Calculated properties

Task: estimate the DFT (r2SCAN) result for B at the coincidence interface of Ru(0001) with TiN(001) (most stable interstitial site, one solute atom per 1.01 nm², matched at 16:11 surface cells, rotated by 4.3°, TiN strained by 3.1% and -0.2%) (remark: not checked against measurements; an idealized interface, with no sites tried inside the TiN).
Answer: segregation energy relative to an interstitial site in bulk Ru (negative = favorable segregation) -1.57 eV